In the lab, unstrained GeS2 (orthorhombic, Fdd2) shows a density of 3.01 g/cm³.
Q: What does HSE06 give for GeS2 (germanium disulfide) (P3121) (+1.5% biaxial strain in the (0001) plane)?
A: The lattice constant a is 6.002 Å, the lattice constant c is 6.979 Å, the density is 3.128 g/cm³, the mean distance to the nearest neighbour is 2.229 Å, the shortest distance from Ge to its first shell of neighbours is 2.229 Å and the longest distance from Ge to its first shell of neighbours is 2.244 Å.

Task: estimate the r2SCAN result for B4P2AsSb (Amm2) (at 5 GPa).
Answer: lattice constant a 3.334 Å, lattice constant b 6.679 Å, lattice constant c 9.499 Å, density 4.740 g/cm³, mean distance to the nearest neighbour 2.002 Å and shortest distance from As to its first shell of neighbours 2.054 Å